{"compound": "amorphous multicomponent oxide with In, Ga and Zn cations in a mole ratio of 1:1:4", "system": "O atom (bonded to 2 In and 2 Zn; 2.91 Å from the defect) at an O vacancy holding two H (charge +2; as one H on metal and a hydroxyl; the missing O was bonded to 2 In and 2 Zn; nearest metals In at 1.9 Å, Zn at 2.1 Å, Zn at 2.2 Å, Ga at 3.1 Å and In at 3.2 Å)", "method": "r2SCAN meta-GGA", "remark": "not checked against measurements; a learned potential made the glass; without the cell's charged background, about 0.2 eV higher per unit of positive charge; with the core hole its sign may differ", "O 1s binding energy shift in the initial-state approximation, relative to the O mean in the pristine film [eV]": 0.04, "ΔEB(O 1s, initial state) with respect to the same site in the defect-free cell [eV]": 0.26}
{"compound": "am-In2O3", "system": "O atom (bonded to 4 In; 3.28 Å from the defect) at an O vacancy (charge +2; the missing O was bonded to 3 In; nearest metals In at 2.3 Å, In at 2.3 Å, In at 2.6 Å, In at 3.0 Å and In at 3.5 Å)", "method": "r2SCAN meta-GGA", "remark": "not checked against measurements; a learned potential made the glass; includes a lasting rearrangement of the glass; without the cell's charged background, about 0.2 eV higher per unit of positive charge; with the core hole its sign may differ", "O 1s binding energy shift in the initial-state approximation, relative to the O mean in the pristine film [eV]": 0.05, "ΔEB(O 1s, initial state) with respect to the same site in the defect-free cell [eV]": 0.29}
{"compound": "amorphous In-Zn-O with In:Zn = 1:2", "system": "O atom (bonded to 2 In and 1 Zn; 2.74 Å from the defect) at interstitial H (charge +1; as a hydroxyl; nearest metals In at 2.5 Å, In at 2.5 Å, In at 2.6 Å, In at 2.7 Å and In at 3.5 Å)", "method": "r2SCAN meta-GGA", "remark": "not checked against measurements; a learned potential made the glass; includes a lasting rearrangement of the glass; without the cell's charged background, about 0.2 eV higher per unit of positive charge; with the core hole its sign may differ", "O 1s binding energy shift in the initial-state approximation, relative to the O mean in the pristine film [eV]": -0.31, "ΔEB(O 1s, initial state) with respect to the same site in the defect-free cell [eV]": 0.21}
{"compound": "amorphous Ga-Zn-O with Ga:Zn = 1:5", "system": "O atom (neighbours Ga at 1.85 Å (which has 4 O), Ga at 1.89 Å (4 O), Zn at 2.13 Å (2 O), Zn at 2.20 Å (5 O); 3.36 Å from the defect) at an O vacancy holding one H (charge -1; as H on metal; the missing O was bonded to 1 Ga and 3 Zn; nearest metals Zn at 1.6 Å, Zn at 2.2 Å, Zn at 2.2 Å, Ga at 2.3 Å and Zn at 3.3 Å)", "method": "r2SCAN meta-GGA", "remark": "not checked against measurements; a learned potential made the glass; it may ionize in a larger cell; metals trap two of the electrons, and in HSE06 such forms are almost never as stable as charge +1; without the cell's charged background, about 0.2 eV higher per unit of positive charge; with the core hole its sign may differ", "O 1s binding energy shift in the initial-state approximation, relative to the O mean in the pristine film [eV]": -0.01, "ΔEB(O 1s, initial state) with respect to the same site in the defect-free cell [eV]": -0.78}
{"compound": "amorphous In-Ga-O with In:Ga = 2:1", "system": "O atom (bonded to 3 In; 3.23 Å from the defect) at an O vacancy with one H 2.6 Å away (charge -1; as H on metal; the missing O was bonded to 3 In and 1 Ga; the metals nearest to the vacant site are In at 1.7 Å, Ga at 2.2 Å, In at 2.2 Å, Ga at 2.5 Å and Ga at 3.5 Å)", "method": "r2SCAN meta-GGA", "remark": "not checked against measurements; a learned potential made the glass; metals trap two of the electrons, and in HSE06 such forms are almost never as stable as charge +1; without the cell's charged background, about 0.2 eV higher per unit of positive charge; with the core hole its sign may differ", "O 1s binding energy shift in the initial-state approximation, relative to the O mean in the pristine film [eV]": 0.11, "ΔEB(O 1s, initial state) with respect to the same site in the defect-free cell [eV]": -0.01}
{"compound": "amorphous multicomponent oxide with In, Ga and Zn cations in a mole ratio of 1:3:2", "system": "O atom (bonded to 3 Ga; 2.86 Å from the defect) at interstitial H (charge +1; as a hydroxyl; nearest metals Ga at 2.4 Å, In at 2.5 Å, In at 2.5 Å, Zn at 2.7 Å and Ga at 2.9 Å)", "method": "r2SCAN meta-GGA", "remark": "not checked against measurements; a learned potential made the glass; without the cell's charged background, about 0.2 eV higher per unit of positive charge; with the core hole its sign may differ", "O 1s binding energy shift in the initial-state approximation, relative to the O mean in the pristine film [eV]": 0.80, "ΔEB(O 1s, initial state) with respect to the same site in the defect-free cell [eV]": 0.28}
{"compound": "amorphous multicomponent oxide with In, Ga and Zn cations in a mole ratio of 10:1:1", "system": "O atom (bonded to 2 In and 1 Ga; 3.10 Å from the defect) at interstitial H (charge -1; as H on metal; nearest metals In at 1.8 Å, Ga at 2.3 Å, In at 2.9 Å, In at 2.9 Å and In at 3.7 Å)", "method": "r2SCAN meta-GGA", "remark": "not checked against measurements; a learned potential made the glass; usually not the lowest form at this charge; without the cell's charged background, about 0.2 eV higher per unit of positive charge; with the core hole its sign may differ", "O 1s binding energy shift in the initial-state approximation, relative to the O mean in the pristine film [eV]": -0.27, "ΔEB(O 1s, initial state) with respect to the same site in the defect-free cell [eV]": -0.10}
{"compound": "amorphous multicomponent oxide with In, Ga and Zn cations in a mole ratio of 2:1:3", "system": "O atom (bonded to 2 In and 2 Zn; 2.57 Å from the defect) at interstitial H (charge -1; as H on metal; nearest metals Zn at 1.7 Å, Zn at 1.7 Å, Zn at 2.5 Å, Zn at 2.7 Å and In at 3.0 Å)", "method": "r2SCAN meta-GGA", "remark": "not checked against measurements; a learned potential made the glass; usually not the lowest form at this charge; includes a lasting rearrangement of the glass; without the cell's charged background, about 0.2 eV higher per unit of positive charge; with the core hole its sign may differ", "O 1s binding energy shift in the initial-state approximation, relative to the O mean in the pristine film [eV]": -0.07, "ΔEB(O 1s, initial state) with respect to the same site in the defect-free cell [eV]": -0.06}
{"compound": "amorphous Ga-Zn-O with Ga:Zn = 1:2", "system": "O atom (bonded to 2 Ga and 1 Zn; 3.82 Å from the defect) at interstitial H (charge +1; as a hydroxyl; nearest metals Ga at 2.4 Å, Zn at 2.5 Å, Zn at 2.5 Å, Zn at 2.7 Å and Zn at 2.7 Å)", "method": "r2SCAN meta-GGA", "remark": "not checked against measurements; a learned potential made the glass; includes a lasting rearrangement of the glass; without the cell's charged background, about 0.2 eV higher per unit of positive charge; with the core hole its sign may differ", "O 1s binding energy shift in the initial-state approximation, relative to the O mean in the pristine film [eV]": -0.11, "ΔEB(O 1s, initial state) with respect to the same site in the defect-free cell [eV]": -0.03}
{"compound": "am-Ga2O3", "system": "O atom (bonded to 3 Ga; 3.62 Å from the defect) at interstitial H (charge -1; as a hydroxyl; nearest metals Ga at 2.4 Å, Ga at 2.4 Å, Ga at 2.9 Å, Ga at 3.3 Å and Ga at 3.4 Å)", "method": "r2SCAN meta-GGA", "remark": "not checked against measurements; a learned potential made the glass; metals trap two of the electrons; includes a lasting rearrangement of the glass; without the cell's charged background, about 0.2 eV higher per unit of positive charge; with the core hole its sign may differ", "O 1s binding energy shift in the initial-state approximation, relative to the O mean in the pristine film [eV]": -0.04, "ΔEB(O 1s, initial state) with respect to the same site in the defect-free cell [eV]": 0.16}
{"compound": "amorphous Ga-Zn-O with Ga:Zn = 5:1", "system": "O atom (neighbours Ga at 1.86 Å (which has 4 O), Ga at 1.90 Å (5 O), Ga at 1.99 Å (5 O)), no defects, quench #5", "method": "r2SCAN meta-GGA", "remark": "not checked against measurements; a learned potential made the glass", "O 1s binding energy shift in the initial-state approximation, relative to the O mean in the pristine film [eV]": 0.31}
{"compound": "amorphous multicomponent oxide with In, Ga and Zn cations in a mole ratio of 2:1:1", "system": "O atom (neighbours Ga at 1.87 Å (which has 5 O), In at 2.08 Å (4 O), In at 2.21 Å (5 O); 1.61 Å from the defect) at an O vacancy (charge +2; the missing O was bonded to 2 In, 1 Ga and 1 Zn; nearest metals In at 2.1 Å, Ga at 2.4 Å, In at 2.7 Å, Zn at 2.7 Å and In at 3.5 Å)", "method": "r2SCAN meta-GGA", "remark": "not checked against measurements; a learned potential made the glass; without the cell's charged background, about 0.2 eV higher per unit of positive charge; with the core hole its sign may differ", "O 1s binding energy shift in the initial-state approximation, relative to the O mean in the pristine film [eV]": 0.64, "ΔEB(O 1s, initial state) with respect to the same site in the defect-free cell [eV]": 0.68}